Calculated properties

r2SCAN+rVV10//rev-vdW-DF2 run on F-transfer step from adsorbed MoO₂F to the Mo(110) surface, MoO₂F* → MoO₂* + F* (remark: this method puts whole depositions too far uphill) finished: surface reaction energy ΔE, each adsorbate in its own cell = 0.00 eV
r2SCAN + a Boltzmann size-effect model run on TiRh3 in Pm-3m, (001) top surface, current along [100], single crystal with fully diffuse surfaces (remark: not checked against measurements; its bulk resistivity comes from a calculation that missed its lab check) finished: electrical resistivity at T = 295 K for a square cross-section interconnect line with 5 nm width = 25.5 μΩ-cm, electrical resistivity at T = 295 K for a square cross-section interconnect line with 10 nm width = 18.8 μΩ-cm, electrical resistivity at T = 295 K for a square cross-section interconnect line with 20 nm width = 15.3 μΩ-cm
HSE06 on r2SCAN geometries run on a-InGaO (In:Ga = 2:1), In atom (neighbours O at 2.11, 2.13, 2.17, 2.22 and 2.24 Å; nearest metal Ga at 3.10 Å; 4.09 Å from the defect) at an O vacancy (charge +1; the missing O was bonded to 2 In and 2 Ga; nearest metals In at 1.8 Å, Ga at 2.0 Å, In at 2.3 Å, Ga at 2.8 Å and Ga at 3.4 Å) (remark: a learned potential made the glass; it may ionize in a larger cell; this form is never the stable one in HSE06) finished: local s spin magnetization inside the PAW sphere = 0.007 electrons, p-projected spin density integrated over the atomic PAW sphere = 0.002 electrons, nd↑ − nd↓ in the atom's PAW sphere = 0.000 electrons
ωB97M-V/SMD//B3LYP-D4 run on intermediate in the aqueous cleavage of the Si-C bond of Si(OH)F2-CH3 (a cluster model of a low-k organosilicate) by acid hydrolysis with H3O⁺, 3 further explicit waters, etchant at 1 mol/L, associative path; at this point: adduct finished: Wiberg index of the scissile Si–C bond to the leaving group = 0.82, IAO net charge q(Si) of the central atom = 1.92 e, IAO partial charge of the leaving carbon atom = -0.94 e
rev-vdW-DF2//r2SCAN+rVV10 run on NMe3 adsorbed on amorphous SiO2 with 4.1 F per nm², not dissociated, surface concentration 0.69E14 cm-2 (remark: not checked against measurements; one small patch, and a learned potential made the glass; the surface is metastable, as it has a lower form) finished: E_slab+ads − E_slab − E_ads,free = -0.53 eV
rev-vdW-DF2//r2SCAN+rVV10 run on clean tungsten (110) surface, full inhibitor layer of (dimethylamino)trimethylsilane (bound by SiMe3(NMe2) → SiC5H14N* + ½ H2), lateral cell area 1.48 nm², 2.0 molecules per square nanometre (remark: r2SCAN+rVV10 missed its lab check on layers' densities and losses) finished: average reaction energy per molecule = -1.21 eV, energy change on re-adsorption of the most loosely bound inhibitor molecule = -1.09 eV
rev-vdW-DF2 run on Cr(C₆H₆)₂(s), molecular crystal, space group Pa-3, 4 formula units per primitive cell (remark: this method missed its lab check on differences between like compounds; probably too high, as the crystal has no thermal expansion or disorder) finished: entropy change on sublimation at 298 K and 1 bar = 169 J/(mol K)
r2SCAN+rVV10 run on 5-layer stack of BN in Ab Ca Ab Bc Cb stacking, stacking sequence read from the bottom up, capital letters denote anions finished: vdW gap d_vdW between layers 1 and 2 from the bottom (atomic plane to atomic plane) = 3.275 Å, vdW gap d_vdW between layers 2 and 3 from the bottom (atomic plane to atomic plane) = 3.262 Å, vdW gap d_vdW between layers 3 and 4 from the bottom (atomic plane to atomic plane) = 3.265 Å, vdW gap d_vdW between layers 4 and 5 from the bottom (atomic plane to atomic plane) = 3.289 Å
transition-state theory on r2SCAN+rVV10 run on β-Si3N4(0001) with 6.0 OH and 6.0 NH per nm², carrying the product of O-H* + MoF6 → O-MoF5* + HF, reaction MoF5* + H2 → MoHF4* + HF, cell footprint 1.50 nm², gas pressure set to 10 Pa (remark: not checked against measurements; the slab has a lower form) finished: log10 of the net rate per site in s⁻¹ at 150 °C, ignoring competing reactions = -14.1, log10 of the net rate per site in s⁻¹ at 250 °C, ignoring competing reactions = -11.0, log10 of the net rate per site in s⁻¹ at 350 °C, ignoring competing reactions = -8.8, log10 of the net rate per site in s⁻¹ at 450 °C, ignoring competing reactions = -7.3
ωB97X-D3(BJ) run on homogeneous gas reaction in which RhCl₃ oxidatively adds HI to afford RhHCl₃I (remark: a ground state's spin is unsure; a species has a lower, rearranged form) finished: entropy change of the reaction at 298 K and 1 bar = -128.4 J/(mol K), ΔZPE of reaction = 8.9 kJ/mol
LAK ΔSCF on r2SCAN geometries run on a-GaZnO (Ga:Zn = 2:1), O atom (of those within 4 Å) whose 1s level changes most at interstitial H (charge -1) (remark: not checked against measurements; a learned potential made the glass; most sites include a lasting rearrangement of the glass; most sites probably have a lower form) finished: dispersion (1 s.d.) of oxygen 1s core-level shifts among 6 sites = 0.61 eV
r2SCAN ΔSCF on r2SCAN+rVV10 geometries run on TiN(111), with a full layer of O in the places of the next N, and H on one O in three, surface O atom (bonded to 3 Ti, and to Hf of the adsorbate; level with the adsorbate-free surface's top heavy atom) beside the adsorbed product of the step O-H* + Hf(NMe2)4 → O-Hf(NMe2)3* + HNMe2, coverage 1.08 per nm² (remark: its lab check passed, but had no case like this; an idealized termination; the product may have lower forms) finished: O 1s XPS peak position on a Fermi-referenced binding-energy scale calibrated with one measured line = 531.04 eV
DFT (LDA) run on P42/nmc tetragonal Hf₀.₅Zr₀.₅O₂, Ga on 6.25% of cation sites, compensating O vacancies on 1.56% of O sites, Hf₁₅Zr₁₅Ga₂O₆₃ SQS supercell, one configuration, matched to the polar phase's (001) plane at +1% biaxial strain, own lowest-energy orientation (remark: not checked against measurements; the tetragonal cell is distorted, and is tetragonal only on average) finished: average high-frequency dielectric constant ε∞ = 5.24
LDA on r2SCAN+rVV10 geometries run on Al in place of Zr paired with a vacancy of O at the 180° domain wall on (010) in polar orthorhombic (Pca21) ZrO2, with the tetragonal pattern kept and the polar layers in register, charge +1, defect at (0, 0, 0) and (-0.25, -0.25, 0.25) of the non-polar parent's cell, 3-fold O site, one defect per 54 Å² of wall, wall moving with oxygen staying in its cation tetrahedron (remark: not checked against measurements; the wall slides freely from some places; uncorrected for its images' field, which can attract the wall) finished: activation energy of the single wall step that crosses the defect, taken in the easier direction = 0.013 eV, Ea for the wall step through the defect, harder direction = 0.471 eV, overall barrier to wall passage through the defect, lower-barrier direction = 1.165 eV, overall barrier to wall passage through the defect, higher-barrier direction = 1.274 eV
r2SCAN + dilute-defect thermodynamics run on CoSi in P213, 0.2 at.% excess Co (remark: this method missed its lab check on diffusion in compounds; a lower path may exist) finished: total effective activation energy for diffusion by vacancy pairs (divacancies) at 300 °C, formation plus migration = 3.77 eV
RPBE-D3//r2SCAN+rVV10 run on Mo(C6H6)2 adsorbed on Si(100)-(2×1), with one H on each dimer atom, coverage 0.85 per nm², intact (remark: not checked against measurements; the gap nearly closes, so it's sensitive to the cell and method) finished: E_slab+ads − E_slab − E_ads,free = -0.56 eV
rev-vdW-DF2 run on reaction 37/2 Mo(s) + Mo(C6H6)(CO)3(g) → 9 Mo2C(s) + 3/2 MoO2(s) + 3 H2(g) (remark: this method missed its lab check, putting depositions too far uphill) finished: electronic energy of reaction = -10.18 eV, Gibbs reaction energy at 200 °C, all gases at 1 bar each = -11.51 eV, Gibbs reaction energy at 300 °C, all gases at 1 bar each = -11.59 eV, Gibbs reaction energy at 400 °C, all gases at 1 bar each = -11.70 eV
RPBE//rev-vdW-DF2 run on reaction Ru(cyclo[C(CH(CH3)2)CHCHC(CH2)CHCH])(chd)* → Ru(chd)* + cyclo[C(CH(CH3)2)CHCHC(CH2)CHCH]* on Ru(0001), chd: 1,3-cyclohexadiene finished: ETS − EIS, with the adsorbed reactant as initial state = 0.39 eV
r2SCAN+rVV10 run on Sr/Si co-substituted wurtzite GaN with cation-site fractions of 4.17% Sr and 4.17% Si, σ = 0, single SQS configuration, Ga₄₄Sr₂Si₂N₄₈ finished: ECN of Ga = 4.0, mean bond distance of Ga to its bonded neighbours = 1.947 Å, ECN of Sr = 4.0, mean bond distance of Sr to its bonded neighbours = 2.350 Å, ECN of Si = 4.0, mean bond distance of Si to its bonded neighbours = 1.777 Å
DFT (r2SCAN) run on diamond-cubic germanium, diffusion of interstitial Sn, path: the lowest for long-range travel, charge +2 (remark: a rival form or path lies close; this method missed its lab check) finished: lowest principal value of the migration dipole tensor, P_saddle − ⟨P_ground⟩ with the ground state averaged over its orientations (positive when it dilates the lattice) = -2.1 eV, intermediate principal value of the saddle-point elastic dipole tensor relative to the orientation-averaged ground state (positive = expansive) = -2.1 eV, largest principal value of the saddle-point elastic dipole tensor relative to the orientationally averaged ground-state dipole tensor (positive for lattice expansion) = 4.5 eV
RPBE//rev-vdW-DF2 run on reaction Ir(C2H4)2(Cp)* → Ir(C2H4)2* + (Cp)* on Al/Ir-terminated IrAl(110) (remark: this method puts whole depositions too far uphill) finished: surface reaction energy ΔE, each adsorbate in its own cell = -1.17 eV
LAK ΔSCF on r2SCAN geometries run on monoclinic HfO2(001) between Ti3AlC(001) electrodes, added O atom (bonded to 1 Al at 1.83 Å and 4 Ti at 2.03 to 2.06 Å; 4.1 Å into the electrode from the electrode's outer plane) at interstitial O (4.1 Å into the electrode from the electrode's outer plane) in a stack (remark: atoms' shifts narrowly missed their lab check; one small model of the interface; the stack's own moments are left out; the shift's zero is unsure by a few tenths of an eV; includes this model's interface dipole) finished: BE(O 1s) − mean BE(O 1s in defect-free monoclinic HfO₂(001), 3–5.5 Å from the metal) = -0.23 eV
ωB97M-V//ωB97X-D3(BJ) run on gas-phase dissociation NiCl2(C2H4)⁺ (rearranged) → NiCl2 + C2H4⁺ (remark: not checked against measurements) finished: energy of dissociation at 0 K = 1.43 eV
HSE06-D3(BJ)//r2SCAN+rVV10 run on clean Si₀.₇₅Ge₀.₂₅(001)-(2×1) surface, pseudomorphically strained to Si (−1.0% strain), reaction SiH3CH3(g) → SiH2CH3* + H* (dissociative adsorption) at the two atoms of one dimer (bare Si and bare Si), periodic surface cell, 2.36 nm² (remark: not checked against measurements; one random arrangement of the alloy) finished: adsorption energy before reaction, E(adsorbed) − E(separated) = -0.79 eV, E_rxn (product vs. separated reactants) = -2.36 eV